We ran HSEsol on NaRbCsAs (P6₃mc, #186) (remark: doubtful: it includes the strain energy of another functional's geometry) and found that its ΔH_mix relative to Rb₂NaAs (P63/mmc) and Cs₂NaAs (P63/mmc) is 5.787 meV per atom. When ordered Cs₀.₅Rb₁.₅NaAs (P3m1, #156) is calculated with r²SCAN+D3(BJ) (remark: doubtful: it includes the strain energy of another functional's geometry), the ΔH_mix relative to Rb₂NaAs (P63/mmc) and Cs₂NaAs (P63/mmc) is 3.166 meV per atom. When Cs3RbNa2As2 (P3m1) is calculated with r²SCAN+D3(BJ) (remark: doubtful: it includes the strain energy of another functional's geometry), the ΔH_mix relative to Rb₂NaAs (P63/mmc) and Cs₂NaAs (P63/mmc) is 2.602 meV per atom.